DFT results

a wurtzite Al0.67Sc0.33N(0001) capacitor with short-circuited Mo(110) electrodes (8 cation planes thick, ordered alloy with zigzag chains of the rarer cation, at -1% biaxial strain, bcc Mo strained to fit the film, abrupt single-domain model) was studied in r²SCAN+rVV10 (remark: not checked against measurements), where its minimum principal strain of the electrode matched to the film (tensile positive) equals -5.3 % and its first principal strain ε_1 of the electrode lattice-matched to the film (tension positive) equals 2.6 %.